BaZr2Ti4O13 in C2/m, (11-1) surface
functional: DFT-r2SCAN
remark: perhaps lowered by a distortion
surface formation energy: 0.46 J m⁻²

AlGe2Si2As in No. 156
functional: r2SCAN+rVV10
shear modulus G: 56 GPa
E: 136 GPa